Calculated properties

When MoW3La4O14 (#12) is calculated with r2SCAN+U, the formation enthalpy is -2.9 eV atom⁻¹.
We ran DFT (r2SCAN) on Pt3Ni4 (#166) and found that its maximum on-site magnetic moment is 1.02 μB, its magnetization is 0.53 T, its unsigned degree of spin polarisation at EF is 61 % and its energy gain of the FM state over the most stable alternative spin configuration is 26 meV per magnetic atom.
We ran G0W0 with the Bethe-Salpeter equation (from r2SCAN) on PdNiBa2O4 (#11) and found that its calculated G0W0+BSE optical gap is 1.38 eV, its lowest G₀W₀-BSE excitation energy at Q = 0 is 1.43 eV and its Eb (lowest singlet exciton, G0W0 QP levels) is 1.23 eV.
When CoMgCu4CsF18 (#47) is calculated with r2SCAN+U, the formation enthalpy is -2.1 eV atom⁻¹.
When Ga4O3 (P21/c) is calculated with r2SCAN+rVV10, the net spin moment is 0.0 Bohr magnetons per atom.
When the (10-11) surface of Mg3Co2Ru (P-3m1) is calculated with DFT-PBEsol, the γ_surf is 1.1 J/m2.
When NbCO4 (#136) is calculated with r2SCAN+rVV10, the formation enthalpy is -2.2 eV atom⁻¹.
We ran r2SCAN+rVV10 on KMn2S2 (I4/mmm) and found that its V/N is 20 A^3/atom.
When VKO3 (Pbcm) is measured, the formation enthalpy is -1170 kJ/mol (orthorhombic). When VKO3 (#57) is calculated with the RPA on formation and cohesion (on r2SCAN's orbitals), the energy of formation from the elements within the RPA is -2.41 eV atom⁻¹.
When Co2Ni (Pnma) is calculated with DFT (r2SCAN), the density is 9.22 g cm⁻³, the signed distance to the hull of all other phases (positive above) is 11 meV atom⁻¹, the cohesive energy is 4.71 eV atom⁻¹ and the N(EF) is 0.68 per eV per atom.
When Al3LuO6 (#29) is calculated with DFT (r2SCAN), the density is 5.68 g cm⁻³, the signed distance to the hull of all other phases (positive above) is 55 meV atom⁻¹ and the cohesive energy is 6.63 eV atom⁻¹.
We ran r2SCAN+rVV10 on MoBiS3 (#143) and found that its V/N is 23 A^3/atom.
When the (110) surface of ZnRh5Mg2B2 (#127) is calculated with DFT (r2SCAN), the γ_surf is 1.9 J/m2.
We ran DFT (r2SCAN) on InCr2Nb3 (#6) and found that its net spin moment is 0.0 Bohr magnetons per atom.
When the (102) surface of Mn5GeB2 (#140) is calculated with DFT (r2SCAN), the electron work function is 4.3 eV.
When InZn2AsN4 (#31) is calculated with DFT (r2SCAN), the density is 6.33 g cm⁻³, the signed distance to the hull of all other phases (positive above) is -9 meV atom⁻¹ and the cohesive energy is 3.54 eV atom⁻¹.
When CoZr2N (#63) (double counting: fixed, bands: pbesol, kelvin: 600) is calculated with PBEsol+DMFT at 600 K with a fixed double counting, the spectral weight on magnetic ions normalised to the total at the poorer edge of the DMFT energy gap, assigned 0 if there is no gap or a broad band sets it is 0.00 %.
When HfNi4Mg9Li2O16 (#139) is calculated with DFT (r2SCAN), the V/N is 9 A^3/atom.
When Ni2VSi (P63/mmc) is calculated with DFT (r2SCAN), the bulk elastic modulus is 193 GPa.
When LiLaV2O6 (Cmmm) is calculated with DFT (r2SCAN), the V/N is 11 A^3/atom.
When SrCa2H6 (Pnma) is calculated with DFT (r2SCAN), the density is 2.51 g cm⁻³, the signed distance to the hull of all other phases (positive above) is 10 meV atom⁻¹ and the cohesive energy is 2.88 eV atom⁻¹.
When RuScN (#51) (no spin) is calculated with DFT (r2SCAN), the formation enthalpy is -1.3 eV atom⁻¹.
When In14Ni3Co6 (#21) is calculated with DFT (LDA), the formation enthalpy is 0.0 eV atom⁻¹.
We ran DFT (r2SCAN) on Sc3B (#194) and found that its formation enthalpy is 0.0 eV atom⁻¹.
We ran r2SCAN+rVV10 on Cu2CTe3 (P1) and found that its V/N is 22 A^3/atom.
When Ti2ReO6 (P42/mnm) is calculated with DFT (r2SCAN), the formation enthalpy is -2.7 eV atom⁻¹.
We ran DFT (r2SCAN) on LiMnOs3 (C2/m) and found that its V/N is 15 A^3/atom.
We ran DFT (r2SCAN) on ScMnMg3N4 (#10) and found that its maximum on-site magnetic moment is 3.16 μB, its magnetization is 0.00 T and its energy gain of the FM state over the most stable alternative spin configuration is -312 meV per magnetic atom.
We ran derived from diffusion Monte Carlo on cohesion (with LDA's fixed nodes) and from the RPA on formation and cohesion (on r2SCAN's orbitals) on cristobalite-type BAsO4 and found that its amount by which the random phase approximation underestimates the cohesive energy is 0.34 eV atom⁻¹.
We ran r2SCAN+rVV10 on the (100) surface of CuLi3Te2 (#115) and found that its γ_surf is 0.4 J/m2.
We ran r2SCAN+rVV10 on SeO (Ama2) and found that its net spin moment is 0.0 Bohr magnetons per atom.
When FeRbSiO4 (#149) is calculated with DFT (r2SCAN), the net spin moment is 0.0 Bohr magnetons per atom.